a-InGaZnO4 obtained at a quenching rate of 3 K ps⁻¹, O atom (bonded to 1 In, 1 Ga and 1 Zn; 3.98 Å from the defect) at interstitial H (charge +1; as a hydroxyl; nearest metals Zn at 2.4 Å, Zn at 2.4 Å, In at 2.6 Å, Zn at 2.7 Å and In at 2.9 Å) by LAK on r²SCAN geometries (remark: such values missed their lab check; a learned potential made the glass) => electric quadrupole coupling constant C_Q of the O-17 nucleus 5.19 MHz